When HfAlN (hafnium aluminum nitride) in Pmn2₁ is calculated with PET-OMAD-S (machine-learned potential) (remark: without LO-TO splitting), the ω_max(Γ) is 522 cm^-1. We ran DFT-PBE on Cr₂CoGa intermetallic in Fm3̄m (1.5 GPa) and found that its mean atomic volume is 12.8 Å³ per atom. We ran DFT-PBE on Pb₂SSe in R3̄m and found that its mean atomic volume is 28.5 Å³ per atom. When rhombohedral lanthanum aluminum oxide is calculated with DFT-PBEsol, the unit-cell parameter a is 5.353 Å, the c is 13.04 Å, the density is 6.583 g/cm^3, the mean nearest-neighbor separation is 2.016 Å, the minimum distance from La to its nearest neighbors is 2.482 Å and the longest La–neighbour distance in the first coordination sphere is 2.871 Å. In the lab, it shows a = 3.792 Å (pseudocubic perovskite, single crystal, pseudocubic cell) and a density of 6.532 g/cm³ (perovskite, from unit-cell volume). We ran DFT-PBEsol on CdZn₃Te₄ (cadmium zinc telluride) in Cm (biaxially strained by -1.5% in the (001) plane) and found that its CBM effective mass is 0.08 m_e. When wurtzite aluminum monophosphide (biaxially strained by +1% in the (0001) plane) is calculated with GW (G0W0 from PBE), the computed electronic band gap is 2.71 eV. In experiments on unstrained AlP (phase not stated), the band gap is 2.5 eV (indirect, at low temperature). When ZnHgSeTe in P3m1 is calculated with DFT-PBE, the enthalpy of formation is -0.31 eV atom⁻¹. We ran CHGNet 0.3.0 (machine-learned potential) on CaGa₂P₂ (calcium gallium phosphide) in P6₃/mmc (biaxially strained by +2.4% in the (0001) plane) (remark: without LO-TO splitting) and found that its ω_max(Γ) is 186 cm^-1.